* NH2 on Ru(0001), 1.02 nm² cell: rev-vdW-DF2 adsorbate formation energy averaged over the layer, 13.8 nm⁻², with chemical potentials set by NH3(g) and H2(g) -0.05 eV, adsorbate formation energy averaged over the layer, 15.7 nm⁻², with chemical potentials set by NH3(g) and H2(g) 0.31 eV
* atomic P adlayer on Rh(111), 1.01 nm² cell: optB88-vdW//rev-vdW-DF2 (remark: the surface itself rearranges) adsorbate formation energy averaged over the layer, 19.9 nm⁻², with chemical potentials set by PH3(g) and H2(g) -0.64 eV
* an adlayer of CH3C on Si-terminated hexagonal MoSi2(10-11), 1.07 nm² cell: RPBE//rev-vdW-DF2 (remark: not checked against measurements; the surface itself rearranges) adsorbate formation energy averaged over the layer, 7.5 nm⁻², with chemical potentials set by CH4(g) and H2(g) 2.64 eV, adsorbate formation energy averaged over the layer, 8.4 nm⁻², with chemical potentials set by CH4(g) and H2(g) 2.73 eV, adsorbate formation energy averaged over the layer, 9.4 nm⁻², with chemical potentials set by CH4(g) and H2(g) 3.01 eV, adsorbate formation energy averaged over the layer, 10.3 nm⁻², with chemical potentials set by CH4(g) and H2(g) 3.24 eV
* an adlayer of atomic N on Si-terminated IrSi(011) (axes b < a < c), 1.57 nm² cell: optB88-vdW//rev-vdW-DF2 (remark: not checked against measurements; the surface itself rearranges) adsorbate formation energy averaged over the layer, 7.6 nm⁻², with the chemical potential set by N2(g) 0.59 eV
* atomic B adlayer on Pt(111), 1.29 nm² cell: rev-vdW-DF2 adsorbate formation energy averaged over the layer, 0.8 nm⁻², with chemical potentials set by BH3(g) and H2(g) -1.97 eV, adsorbate formation energy averaged over the layer, 2.3 nm⁻², with chemical potentials set by BH3(g) and H2(g) -1.96 eV
* Si adlayer on the Al-terminated θ-CuAl2(001) surface, 1.46 nm² cell: r2SCAN+rVV10//rev-vdW-DF2 (remark: not checked against measurements; the surface itself rearranges) adsorbate formation energy averaged over the layer, 10.9 nm⁻², with chemical potentials set by SiH4(g) and H2(g) 0.06 eV
* adsorbed layer of SiF on Si-terminated Mo5Si3(110), 1.01 nm² cell: rev-vdW-DF2 (remark: not checked against measurements) adsorbate formation energy, averaged over all adsorbates at 1.0/nm², with respect to HF(g), SiH4(g) and H2(g) -1.66 eV, adsorbate formation energy, averaged over all adsorbates at 4.0/nm², with respect to HF(g), SiH4(g) and H2(g) -1.59 eV, adsorbate formation energy, averaged over all adsorbates at 8.0/nm², with respect to HF(g), SiH4(g) and H2(g) -1.50 eV, adsorbate formation energy, averaged over all adsorbates at 9.9/nm², with respect to HF(g), SiH4(g) and H2(g) -1.40 eV, adsorbate formation energy, averaged over all adsorbates at 11.9/nm², with respect to HF(g), SiH4(g) and H2(g) -1.22 eV
* an adlayer of atomic F on Si-terminated NiSi2(111), 1.15 nm² cell: RPBE//rev-vdW-DF2 (remark: not checked against measurements; the surface itself rearranges; may be far too high, as forms that rebuild the surface were set aside) adsorbate formation energy averaged over the layer, 10.4 nm⁻², with the chemical potential set by F2(g) -3.64 eV, adsorbate formation energy averaged over the layer, 13.0 nm⁻², with the chemical potential set by F2(g) -3.57 eV, adsorbate formation energy averaged over the layer, 16.5 nm⁻², with the chemical potential set by F2(g) -3.48 eV, adsorbate formation energy averaged over the layer, 17.4 nm⁻², with the chemical potential set by F2(g) -3.45 eV, adsorbate formation energy averaged over the layer, 18.2 nm⁻², with the chemical potential set by F2(g) -3.44 eV
* adsorbed layer of N(CH3)2 on Al-terminated Al3Ta(110), 1.4 nm² cell: optB88-vdW//rev-vdW-DF2 (remark: not checked against measurements) adsorbate formation energy, averaged over all adsorbates at 5.7/nm², with respect to CH4(g), NH3(g) and H2(g) 1.17 eV
* an adlayer of atomic Co on Co/Si-terminated CoSi2(110), 1.21 nm² cell: r2SCAN+rVV10//rev-vdW-DF2 (remark: not checked against measurements; the surface itself rearranges; lies above a mixture of thinner and denser layers in rev-vdW-DF2; may include the slab's own magnetism) average formation energy per adsorbate at a coverage of 9.9 nm⁻², relative to bulk Co 0.02 eV, average formation energy per adsorbate at a coverage of 14.8 nm⁻², relative to bulk Co 0.21 eV
* atomic Cl adlayer on Mo(321), 1.11 nm² cell: r2SCAN+rVV10//rev-vdW-DF2 (remark: a forced packing, past saturation) adsorbate formation energy averaged over the layer, 16.2 nm⁻², with the chemical potential set by Cl2(g) -1.87 eV
* an adlayer of OH on Si/Ti-terminated C54-TiSi2(131) (axes a < b < c), 1.11 nm² cell: RPBE//rev-vdW-DF2 (remark: not checked against measurements; the surface itself rearranges; at best metastable in rev-vdW-DF2) adsorbate formation energy averaged over the layer, 13.6 nm⁻², with chemical potentials set by H2O(g) and H2(g) -0.46 eV, adsorbate formation energy averaged over the layer, 14.5 nm⁻², with chemical potentials set by H2O(g) and H2(g) -0.42 eV, adsorbate formation energy averaged over the layer, 15.4 nm⁻², with chemical potentials set by H2O(g) and H2(g) -0.30 eV
* an adlayer of atomic Cl on Si-terminated TiSi(210) (axes b < c < a), 0.97 nm² cell: RPBE//rev-vdW-DF2 (remark: not checked against measurements; at best metastable in rev-vdW-DF2) adsorbate formation energy averaged over the layer, 12.3 nm⁻², with the chemical potential set by Cl2(g) -0.97 eV
* P adlayer on the mixed Ni/Si-terminated NiSi(111) surface, 1.16 nm² cell: RPBE//rev-vdW-DF2 (remark: not checked against measurements) adsorbate formation energy averaged over the layer, 13.8 nm⁻², with chemical potentials set by PH3(g) and H2(g) -0.05 eV, adsorbate formation energy averaged over the layer, 15.5 nm⁻², with chemical potentials set by PH3(g) and H2(g) 0.14 eV
* adlayer of atomic I on Si-terminated PtSi(011) (axes b < a < c), 1.58 nm² cell: rev-vdW-DF2 (remark: not checked against measurements; at best metastable in rev-vdW-DF2; lies above a mixture of thinner and denser layers in rev-vdW-DF2) adsorbate formation energy averaged over the layer, 8.2 nm⁻², with the chemical potential set by I2(g) -1.01 eV
* NH2(ads) on CoAl(110), mixed Al–Co termination, 0.91 nm² cell: rev-vdW-DF2 (remark: not checked against measurements) adsorbate formation energy averaged over the layer, 1.1 nm⁻², with chemical potentials set by NH3(g) and H2(g) -0.62 eV, adsorbate formation energy averaged over the layer, 4.4 nm⁻², with chemical potentials set by NH3(g) and H2(g) -0.57 eV, adsorbate formation energy averaged over the layer, 8.8 nm⁻², with chemical potentials set by NH3(g) and H2(g) -0.51 eV, adsorbate formation energy averaged over the layer, 9.9 nm⁻², with chemical potentials set by NH3(g) and H2(g) -0.40 eV, adsorbate formation energy averaged over the layer, 11.0 nm⁻², with chemical potentials set by NH3(g) and H2(g) -0.30 eV, adsorbate formation energy averaged over the layer, 13.2 nm⁻², with chemical potentials set by NH3(g) and H2(g) -0.08 eV